Calculations on the reaction GeH2(g) → GeH2* (addition to dangling bonds; the Ge atom bridges the two sites) at neighbouring atoms of two dimers in one row (bare Ge and bare Ge) on bare Ge(001)-2×1 surface (surface supercell of 2.56 nm²) with r2SCAN+rVV10 yield a length of the new Ge-Ge bond in the product (shorter of two) of 2.52 Å and a length of the new Ge-Ge bond in the product (longer of two) of 2.53 Å.